crystal; system; functional; remark; apparent barrier (transition state vs. separated reactants) [eV]; activation barrier relative to the adsorbed state [eV]
amorphous Al2O3 with 7.2 OH/nm²; "reaction [C6H4N3]* + MoO2Cl2 → Cl* + [C6H4N3]MoO2Cl at a full inhibitor layer of benzotriazole (bound by benzotriazole + OH* → C6H4N3* + H2O; 3.6 per nm²), in-plane cell area 1.11 nm²"; rev-vdW-DF2//r2SCAN+rVV10; "not checked against measurements; from a constrained structure, not a true saddle; one patch of a glass that a learned potential made; the slab has a lower form; the top may be a constrained point on the way into the layer"; 1.72; 2.13